In the lab, H2O (ice, P63/mmc) shows an optical gap of 7.4 eV (ultraviolet absorption edge). HSE06 predicts that ice XI (water) has a calculated smallest direct gap of 7.56 eV.
r²SCAN gives Mg₅Ir₂O₅(BO₃)₂ [#12] a V/N of 9.8 Å³/atom.
r²SCAN predicts that the silver tungsten oxide Ag₃W₄O₁₃ [#139] has a V/N of 12.4 Å³/atom.
r²SCAN predicts that Li2MnReO6 [R3] has a V/N of 10.0 Å³/atom.